Calculated properties

HgGeTe₂, 2D sheet
functional: DFT (PBE)
remark: doubtful
work function Φ: 4.9 eV